Within r2SCAN+rVV10, the PrCd(100)/Cu2HgGeS4(001) interface (remark: this method failed a lab check: work of separation) is found to have a W_sep of 3.89 J/m². Within r2SCAN+rVV10, the YPt3(111)/hexagonal BN(0001) interface (remark: this method failed a lab check: work of separation) is found to have a W_sep of 0.56 J/m². Within r2SCAN+rVV10, P-4m2 Ga2AsP(100) [zincblende (110)] on R3m KNO3(11-20) is found to have a W_sep of 0.33 J/m², a smallest cross-interface atomic separation of 2.15 Å and an interface dipole Δ of 1.47 eV. the Cd(0001)/ScAl3(111) interface was studied in r2SCAN+rVV10, where its W_sep equals 1.51 J/m², its smallest cross-interface atomic separation equals 3.00 Å and its CPD equals -0.39 eV. the MoSi2(101)/Te(10-10) interface was studied in r2SCAN+rVV10 (remark: this method failed a lab check: work of separation), where its W_sep equals 1.73 J/m². Zn(0001)/Sr-terminated SrVO3(001) was studied in r2SCAN+rVV10, where its W_sep equals 0.80 J/m², its metal–substrate work of adhesion Wa (not exceeding 2σ_metal) equals 0.80 J/m², its wetting angle θ equals 68 degrees and its equilibrium interface separation deq equals 2.87 Å. Within r2SCAN+rVV10, Rh(111)/Si-terminated W5Si3(110) (remark: this method failed its lab check) is found to have a W_sep of 4.77 J/m², a metal–substrate work of adhesion Wa (not exceeding 2σ_metal) of 4.77 J/m² and a wetting angle θ of 38 degrees. Within r2SCAN+rVV10, the Ni2B(101)/BiScO3(010) interface (remark: this method failed a lab check: work of separation) is found to have a W_sep of 1.73 J/m². the KLaS2(10-14)/InGaAs2(100) [zincblende (110)] interface was studied in r2SCAN+rVV10, where its W_sep equals 0.57 J/m², its smallest cross-interface atomic separation equals 2.63 Å and its interface dipole Δ equals -1.41 eV. I-42d AgGaSe2(101) on I-42d MgGeAs2(101), fit 2 was studied in r2SCAN+rVV10, where its W_sep equals 0.84 J/m², its min. cross-interface atomic distance equals 2.48 Å and its interface dipole Δ equals 0.72 eV. Within r2SCAN+rVV10, P21/m TiS3(001) on Fm-3m KH(110) is found to have a W_sep of 0.30 J/m², a smallest cross-interface atomic separation of 3.15 Å and an interface dipole Δ of 1.34 eV. Within r2SCAN+rVV10, CuPd(110)/ZrSiO4(100) (remark: this method failed a lab check: a work of adhesion's change between two substrates) is found to have a W_sep of 1.01 J/m², a metal–substrate work of adhesion Wa (not exceeding 2σ_metal) of 1.01 J/m² and a wetting angle θ of 119 degrees. the NbSi2(0001)/K3Sb(10-10) interface was studied in r2SCAN+rVV10 (remark: this method failed a lab check: work of separation), where its W_sep equals 0.79 J/m². Within r2SCAN+rVV10, Cu3Au(111) on LiTaO3(10−10) (lithium niobate structure) (remark: this method failed a lab check: a work of adhesion's change between two substrates) is found to have a W_sep of 0.83 J/m², a metal–substrate work of adhesion Wa (not exceeding 2σ_metal) of 0.83 J/m² and a wetting angle θ of 119 degrees. the ZrW2(111)/Ti2AlC(0001) interface was studied in r2SCAN+rVV10, where its W_sep equals 5.88 J/m², its smallest cross-interface atomic separation equals 2.80 Å and its CPD equals 0.31 eV. the InGaSb2(100) [zincblende (110)]/K2S(111) interface was studied in r2SCAN+rVV10, where its W_sep equals 0.19 J/m², its smallest cross-interface atomic separation equals 3.46 Å and its interface dipole Δ equals 1.00 eV. the CoGe(100)/Bi12GeO20(110) interface was studied in r2SCAN+rVV10 (remark: this method failed a lab check: work of separation), where its W_sep equals 1.16 J/m². Within r2SCAN+rVV10, Ir(111) on HfO2(110) (polar orthorhombic hafnia structure) (remark: this method failed a lab check: a work of adhesion's change between two substrates) is found to have a W_sep of 1.90 J/m², a metal–substrate work of adhesion Wa (not exceeding 2σ_metal) of 1.90 J/m² and a wetting angle θ of 110 degrees. Within r2SCAN+rVV10, the PtS2(0001)/SnS(100) interface is found to have a W_sep of 0.41 J/m², a smallest cross-interface atomic separation of 3.16 Å and an interface dipole Δ of 0.58 eV. Within r2SCAN+rVV10, P63mc BeO(0001)A on Pnma GdGaO3(110) is found to have a W_sep of 2.10 J/m², a smallest cross-interface atomic separation of 1.63 Å and an interface dipole Δ of 0.93 eV. the BaMoO4(112)/BiF3(101) interface was studied in r2SCAN+rVV10, where its W_sep equals 1.01 J/m², its smallest cross-interface atomic separation equals 2.23 Å and its interface dipole Δ equals -0.76 eV. the TiC(100)/In(110) interface was studied in r2SCAN+rVV10, where its W_sep equals 1.24 J/m², its smallest cross-interface atomic separation equals 2.35 Å and its CPD equals 0.46 eV. Within r2SCAN+rVV10, the Ag2F(10-10)/ScS(100) interface is found to have a W_sep of 1.95 J/m², a smallest cross-interface atomic separation of 1.90 Å and a CPD of 2.30 eV. Within r2SCAN+rVV10, Au(111)/ZnO(10−10) (remark: this method failed a lab check: a work of adhesion's change between two substrates) is found to have a W_sep of 1.24 J/m², a metal–substrate work of adhesion Wa (not exceeding 2σ_metal) of 1.24 J/m² and a wetting angle θ of 89 degrees.